{"compound": "MgY₂HfO₆(010) surface", "space_group": "P2₁/c", "system": "5.7 Å thick film", "method": "HISS", "remark": "doubtful: it includes the strain energy of another functional's geometry", "specific surface energy [J/m2]": 1.50}
{"compound": "ScAlO3 perovskite", "space_group": "Pnma", "system": "Fe substituting for Al, 1 in 8", "method": "r2SCAN+rVV10", "total spin magnetic moment of the cell [μB]": 5, "maximum spin magnetic moment on a single atom [μB]": 4.101}
{"compound": "WMoSi2C4", "space_group": "P3m1", "system": "(11-20) surface, 4.6 Å film", "method": "GGA-PBEsol", "E_vac − E_CBM [eV]": 4.72}
{"compound": "V₄Mn₃Mo", "space_group": "Im3̄m", "method": "r2SCAN meta-GGA", "remark": "doubtful", "magnetic moment [Bohr magnetons per atom]": 0.13}
{"compound": "ordered Hf₀.₂₅Ti₁.₇₅N", "space_group": "Imm2", "system": "neutral nitrogen monovacancy (site 3 of 3), 36-atom cell, μi = μi(pure element)", "method": "DFT-LDA", "remark": "doubtful: it includes the strain energy of another functional's geometry", "ΔEf [eV]": 5.67}
{"compound": "Ti₂ZrMoSe₈", "system": "free-standing 2D crystal", "method": "r2SCAN meta-GGA", "density of states within about 0.4 eV of the Fermi energy [states/eV per atom]": 0.271, "spin polarization ratio near the Fermi energy [%]": 53.34, "maximum spin magnetic moment on a single atom [μB]": 1.639}
{"compound": "KSrBrI₂", "space_group": "Cmcm", "system": "neutral strontium-on-iodine antisite defect, periodic cell with 30 atoms", "method": "r2SCAN meta-GGA", "calculated width of the largest electronic gap close to EF [eV]": 2.849, "calculated occupied-unoccupied gap [eV]": 0.345}
{"compound": "Hf11ZrFe2Ni2", "space_group": "Amm2", "method": "SOGGA", "remark": "doubtful: it includes the strain energy of another functional's geometry", "E_f [eV/atom]": -0.17}
{"compound": "NbRu₂Al", "space_group": "Fm3̄m", "system": "gallium dopant on a ruthenium site, substitution level 1/16", "method": "vdW-DF-cx", "density of states within about 0.4 eV of the Fermi energy [states/eV per atom]": 0.365}
{"compound": "Fe₂Co₃Ni₄", "space_group": "C2/m", "method": "TM", "density of states within about 0.2 eV of the Fermi energy [states/eV per atom]": 0.763, "spin polarization ratio near the Fermi energy [%]": -59.54, "maximum spin magnetic moment on a single atom [μB]": 2.770}
{"compound": "Ba3CaIr2O9", "space_group": "P-3m1", "system": "neutral Ba vacancy (site 2 of 2), 30-atom cell", "method": "HSE06 hybrid DFT", "remark": "doubtful", "total spin magnetic moment of the cell [μB]": 4, "maximum spin magnetic moment on a single atom [μB]": 1.473}
{"compound": "ordered BaZr₀.₅Ti₀.₅O₃", "space_group": "P4mm", "system": "tantalum dopant on a zirconium site, substitution level 1/4", "method": "r2SCAN meta-GGA", "remark": "doubtful", "total spin magnetic moment of the cell [μB]": 0.333, "maximum spin magnetic moment on a single atom [μB]": 0.049}